Simulation summary

Compound, Symmetry, System, Functional, Remark, Result
gas-phase dissociation SiF2(NMe2) → SiF(NMe2) + F, -, -, PBE0-D3(BJ)//ωB97X-D3(BJ), not checked against measurements, bond dissociation energy at 0 K 4.48 eV
Cu, Fm-3m, "free-standing 1.99 nm diameter [110] nanowire, 69 atoms per repeat, 300 K, current along the wire", RPBE on rescaled r²SCAN geometries, not checked against measurements; the k-mesh may miscount a channel, conductance in the ballistic limit 45.6 G₀; ballistic conductance normalised to cross-sectional area 1.07 ×10¹⁵ S/m²; specific ballistic conductance (G/A) divided by its bulk value 0.960; σ/σ_bulk (same constant τ) 0.816